DFT results

At the a fit to the RPA's screening (on r²SCAN's bands) level, Al5C3N (P63/mmc) shows an inverse range of the screening of 1.33 Å⁻¹.
At the a fit to the RPA's screening (on r²SCAN's bands) level, TlErS2 (R-3m) shows an inverse range of the screening of 1.24 Å⁻¹.
According to a fit to the RPA's screening (on r²SCAN's bands), Sr2ScGaO5 (Ima2) has an inverse range of the screening of 1.39 Å⁻¹.
According to a fit to the RPA's screening (on r²SCAN's bands), cotunnite titanium(IV) oxide has an inverse range of the screening of 1.56 Å⁻¹.